DFT results

CdZn2HgSeTe3 (Cm) / PET-OMAD-S (machine-learned potential) / speed of sound (shear waves, polycrystal) 1.645 km s⁻¹ / Debye temperature from elastic constants 177.8 K
TaNb₂Mo₂Rh (I4mm) / hybrid DFT (HSE06) / speed of sound (shear waves, polycrystal) 2.488 km s⁻¹ / Debye temperature from elastic constants 329.3 K
CaCrMnP₂ (I-4m2) / DFT (r2SCAN) (remark: doubtful: it relaxed to a cell whose proportions differ from the given one's by over 8%) / speed of sound (shear waves, polycrystal) 3.285 km s⁻¹ / Debye temperature from elastic constants 424.7 K
Ca2MoInN (P4/mmm) / hybrid DFT (HSE06) / speed of sound (shear waves, polycrystal) 3.183 km s⁻¹ / Debye temperature from elastic constants 379.5 K
Sr₄NiPtCu₂P₄ (Imm2) / SevenNet-0 (machine-learned potential) / speed of sound (shear waves, polycrystal) 2.113 km s⁻¹ / Debye temperature from elastic constants 255.8 K
Ca₃La₃Rh₃PdPt₂ (C2) / PET-OMat-S (machine-learned potential) / speed of sound (shear waves, polycrystal) 1.783 km s⁻¹ / Debye temperature from elastic constants 207.0 K
Cd₂Si₂P₃As (C2) / DFT-PBEsol / speed of sound (shear waves, polycrystal) 2.974 km s⁻¹ / Debye temperature from elastic constants 354.7 K
EuIr₃B₂ (P6/mmm) / hybrid DFT (HSE06) / speed of sound (shear waves, polycrystal) 3.116 km s⁻¹ / Debye temperature from elastic constants 432.7 K
MgCdHg2Te4 (P-42m) / DFT-PBEsol / speed of sound (shear waves, polycrystal) 1.444 km s⁻¹ / Debye temperature from elastic constants 149.0 K
LaY3Pd4O10 (Pm) / DFT-PBEsol / speed of sound (shear waves, polycrystal) 2.681 km s⁻¹ / Debye temperature from elastic constants 385.8 K
RbCdYBr₃Cl₃ (P1) / PET-MAD-S 1.6 (machine-learned potential) / speed of sound (shear waves, polycrystal) 1.256 km s⁻¹ / Debye temperature from elastic constants 127.7 K
Ba₂Cu₃AgO₄ (C2/m) / MACE-MPA-0 (machine-learned potential) / speed of sound (shear waves, polycrystal) 1.665 km s⁻¹ / Debye temperature from elastic constants 215.1 K
TaNb₃Co₄Ge₄ (P-43m) / SevenNet-0 (machine-learned potential) / speed of sound (shear waves, polycrystal) 1.853 km s⁻¹ / Debye temperature from elastic constants 248.3 K
ScAg₃As₂O₈ (C2/m) / DFT-PBEsol (remark: doubtful: two programs disagree under PBEsol) / speed of sound (shear waves, polycrystal) 1.784 km s⁻¹ / Debye temperature from elastic constants 255.3 K
MgZn₃Y₂Si₄ (Fmmm) / DFT-PBEsol / speed of sound (shear waves, polycrystal) 2.929 km s⁻¹ / Debye temperature from elastic constants 374.5 K
Ta₄Pt (C2/m) / hybrid DFT (HSE06) / speed of sound (shear waves, polycrystal) 2.143 km s⁻¹ / Debye temperature from elastic constants 277.1 K
ZnCdHg₂SeTe₃ (Pmm2) / DFT (LDA) / speed of sound (shear waves, polycrystal) 1.533 km s⁻¹ / Debye temperature from elastic constants 165.2 K
LiCuAl₂SeTe₃ (P1) / CAM-B3LYP / speed of sound (shear waves, polycrystal) 2.312 km s⁻¹ / Debye temperature from elastic constants 254.5 K
Ca₄TeO₃ (Pm-3m) / DFT (LDA) / speed of sound (shear waves, polycrystal) 3.686 km s⁻¹ / Debye temperature from elastic constants 459.4 K
Pt₄Al₇Sn (P-43m) / DFT-PBEsol / speed of sound (shear waves, polycrystal) 2.128 km s⁻¹ / Debye temperature from elastic constants 274.3 K
Be₃ZnCd₂S₄Se₂ (P1) / PET-OMAD-S (machine-learned potential) / speed of sound (shear waves, polycrystal) 2.766 km s⁻¹ / Debye temperature from elastic constants 345.8 K
Ca2La4Co3Ni (Cm) / MACE-MPA-0 (machine-learned potential) (remark: doubtful: it relaxed to a cell whose proportions differ from the given one's by over 8%) / speed of sound (shear waves, polycrystal) 1.553 km s⁻¹ / Debye temperature from elastic constants 173.3 K
CsKRb3F5 (Cm) / PET-MAD-S 1.6+D3(BJ) (machine-learned potential) / speed of sound (shear waves, polycrystal) 1.835 km s⁻¹ / Debye temperature from elastic constants 217.9 K
Hg4Zn4Se5S3 (P1) / Stillinger-Weber (force field) / speed of sound (shear waves, polycrystal) 1.974 km s⁻¹ / Debye temperature from elastic constants 227.7 K
MgCdO₂ (Pmmn) / DFT-PBEsol / speed of sound (shear waves, polycrystal) 3.380 km s⁻¹ / Debye temperature from elastic constants 501.5 K
VWIr2 (Cmmm) / hybrid DFT (HSE06) / speed of sound (shear waves, polycrystal) 3.158 km s⁻¹ / Debye temperature from elastic constants 432.8 K
Ca₂CoO₃ (P-3m1) / DFT-PBEsol / speed of sound (shear waves, polycrystal) 3.245 km s⁻¹ / Debye temperature from elastic constants 477.8 K
InGa₂PAs₂ (I-4m2) / DFT-PBEsol / speed of sound (shear waves, polycrystal) 2.717 km s⁻¹ / Debye temperature from elastic constants 314.2 K
MoW₅Co₂ (P-4m2) / SevenNet-0 (machine-learned potential) / speed of sound (shear waves, polycrystal) 2.292 km s⁻¹ / Debye temperature from elastic constants 313.5 K
Ca2La2O2S3 (C2/m) / DFT-PBEsol (remark: doubtful: it relaxed to a cell whose proportions differ from the given one's by over 8%) / speed of sound (shear waves, polycrystal) 2.846 km s⁻¹ / Debye temperature from elastic constants 334.0 K
Na₈SeS₃ (Pm-3m) / PET-MAD-S 1.6+D3(BJ) (machine-learned potential) / speed of sound (shear waves, polycrystal) 2.951 km s⁻¹ / Debye temperature from elastic constants 342.4 K
Zn4SeS2Te (I-4) / Stillinger-Weber (force field) / speed of sound (shear waves, polycrystal) 2.687 km s⁻¹ / Debye temperature from elastic constants 315.6 K